| compound | symmetry | case | method | remark | result |
|---|---|---|---|---|---|
| ordered Hf$_{0.6}$Zr$_{0.4}$N | R-3m | neutral antisite hafnium on the zirconium sublattice (Hf$_\text{Zr}$), calculated in a cell of 30 atoms | r2SCAN+SOC | - | mean density of states in a window of roughly ±0.4 eV centred on E$_{F}$ 0.292 states/eV per atom |
| indium phosphide | Imm2 | substitutional selenium on the phosphorus site (Se$_\text{P}$), -1.2% biaxial strain in the (110) plane, 1/16 doping | DFT-LDA | doubtful: it includes the strain energy of another functional's geometry | energy of substitution 0.34 eV |
| Al$_{5}$Ta$_{3}$ | Pmmm | substitutional tin on the aluminum site (Sn$_\text{Al}$) (site 1 of 4), 20% Sn doping | DFT-LDA | - | mean density of states in a window of roughly ±0.4 eV centred on E$_{F}$ 0.590 states/eV per atom |
| NbMn$_{3}$Li$_{2}$O$_{8}$ | C2/m | - | r2SCAN meta-GGA | doubtful: the cell isn't fully relaxed | highest spin magnetic moment among all atomic sites 3.680 Bohr magnetons |
| Be2Cd4ZnHgSe8 | Cm | - | PW91 | - | directional harmonic mean hole mass ⟨1/m$_{h}$*⟩⁻¹ 0.218 mₑ |
| ordered Ge$_{0.625}$Si$_{0.375}$ | Cm | substitutional boron on the silicon site (B$_\text{Si}$) (site 3 of 3), 1 in every 12 substituted | DFT (PBEsol) | - | lattice parameter a 13.00 angstrom; unit-cell parameter b 3.909 angstrom; unit-cell edge length c 6.781 angstrom; doped-site bond distance d$_{avg}$, averaged over the 4 nearest neighbours 2.126 angstrom; ΔV/V (per-atom volumes) -2.684 % |
| InGaSe3 | R3c | (11-20) surface, 13.6 Å film | DFT (PBE) | - | VBM depth below vacuum 5.84 eV |
| NiAs-type chromium antimonide (11-20) surface | - | d$_{slab}$ = 8.0 Å | DFT-LDA | - | surface energy 1.46 J m-2 |